Computed values

1. BaLa2MgS5 in I4/mcm: r2SCAN volume 25 Å³ per atom
2. C2H6N4Se2 in P21/c, at 4.5 GPa: HSE06+D3 lowest optical phonon at the zone centre (negative if imaginary) 69.84 cm⁻¹
3. TiPdCuIn in F-43m: r2SCAN calculated band gap 0.0 eV
4. Zn6TeS5 in P31m: HSE06 calculated band gap 3.0 eV